Calculated properties

gas-phase reaction between WO2Cl2 and HCHO yielding the addition product W(HCOO)(OH)Cl2 / ωB97M-V//ωB97X-D3(BJ) (remark: not checked against measurements; strong spin-orbit coupling is left out) / enthalpy of reaction at 298 K: 18.3 kJ mol⁻¹ / ΔG of reaction at 100 °C and 1 bar: 71.0 kJ mol⁻¹ / ΔG of reaction at 200 °C and 1 bar: 85.6 kJ mol⁻¹ / ΔG of reaction at 300 °C and 1 bar: 99.9 kJ mol⁻¹ / ΔG of reaction at 400 °C and 1 bar: 114.2 kJ mol⁻¹
V_O defect in the interface region of a-Al2O3 on a-In3GaZn2O8, 0.1 Å into the amorphous In3GaZn2O8 from interface 1, at a site bonded to 1 Al + 1 Ga + 1 In / HISS (remark: one site in one model; a metastable level in HSE06; the glass itself may hold the carrier; the same calculation in HSE06 missed its lab check) / ε(+1/0) − E_VBM, a-In3GaZn2O8: 2.88 eV
InGaZnO4 in the amorphous phase, Zn atom (bonded to 4 O; 3.77 Å from the defect) at interstitial H (charge +1; as a hydroxyl; nearest metals Ga at 2.4 Å, In at 2.5 Å, In at 2.7 Å, In at 2.9 Å and In at 3.0 Å) / HSE06 on r2SCAN geometries (remark: such values missed their lab check; a learned potential made the glass; the sign means little, as η is near 1) / nuclear quadrupole coupling constant C_Q of ⁶⁷Zn: -44.7 MHz
bare β-Mo2N(001) / RPBE ΔSCF on r2SCAN+rVV10 geometries (remark: its lab check passed, but had no case like this) / bulk N 1s BE (interior line, vs. EF, calibrated to one measured peak): 398.18 eV
gas-phase reaction TaMe5 + HF → TaMe4F + CH4 / CCSD(T)//PBE0-D3(BJ) / reaction enthalpy at 298 K: -209.6 kJ mol⁻¹
gaseous TaHCl⁺, triplet, cation of: chlorohydridotantalum / PBE0-D3(BJ)//ωB97X-D3(BJ) (remark: the singlet is spin-contaminated, so the true gap is probably about twice this) / E(singlet) − E(triplet): 0.26 eV
Si dangling bond back-bonded to three Si atoms near the HfSiO4/Si(001) interface, 0.7 Å into the Si from interface 1, the upper (001) face of Si against HfSiO4 / HSE (remark: one site in one model; this method failed its lab check) / energy level above the valence band of silicon for a vertical change of charge state from 0 to -1: 1.23 eV / structural relaxation energy after vertical charging, q = 0 to q = -1: 0.30 eV / energy level above the valence band of silicon for a vertical change of charge state from -1 to 0: 0.50 eV / structural relaxation energy after vertical charging, q = -1 to q = 0: 0.43 eV / mass-weighted distortion ΔQ (0/-1): 3.1 amu^½ Å
amorphous In2O3, In atom (bonded to 6 O; 3.56 Å from the defect) at interstitial H (charge -1; as H on metal; nearest metals In at 1.8 Å, In at 2.0 Å, In at 3.1 Å, In at 3.4 Å and In at 3.4 Å) / HSE06 on r2SCAN geometries (remark: such values missed their lab check, which had only other elements; a learned potential made the glass; usually not the lowest form at this charge; includes a lasting rearrangement of the glass; the sign means little, as η is near 1) / ¹¹⁵In C_Q: 141 MHz
a-Si3N4 with an areal density of 4.3 per nm² for NH2 and 4.3 per nm² for NH, reaction NH2* + BuNH2 → C4H10N* + NH3 (BuNH2 = butylamine), 1.16 nm² cell / HSE06-D3(BJ)//r2SCAN+rVV10 (remark: not checked against measurements; its edge-sharing tetrahedra may be unusually reactive; one patch of a glass that a learned potential made; the slab has a lower form) / reaction energy to the adsorbed products, relative to the separated reactants: -0.75 eV / E(separated products) − E(separated reactants): -0.26 eV / product desorption energy: 0.49 eV
the reaction CH3OH* → CH3* + OH* on Ni/Si-terminated NiSi(010) (axes b < a < c) / optB88-vdW//rev-vdW-DF2 (remark: the same calculation in rev-vdW-DF2 missed its lab check) / barrier height from the adsorbed reactant to the transition state: 1.01 eV / energy of the activated complex relative to the reactant in the gas phase: 0.16 eV
amorphous SiO2 with 4.1 OH per nm², tricarbonyl(cycloheptatriene)molybdenum adsorbed on a full inhibitor layer of bis(dimethylamino)dimethylsilane (bound by SiMe2(NMe2)2 + H* → SiC4H12N* + C2H7N; 2.1 per nm²), less one molecule per cell,, 1.45 nm² cell / r2SCAN+rVV10 (remark: not checked against measurements; one patch of a glass that a learned potential made; the reference layer relaxed to a lower form; the slab has a lower form) / adsorption energy for molecular (undissociated) adsorption, negative if favorable: -0.80 eV
gaseous 2-dimethylaminoethanol (Hdmae), C atom (bonded to 3 H and N; one of 2 alike), isolated molecule / r2SCAN on r2SCAN+rVV10 geometries / atoms-in-molecules (AIM) charge on C in the ground state: 0.34 e / final-state partial charge on C from Bader analysis, including the charge of the core hole: -0.75 e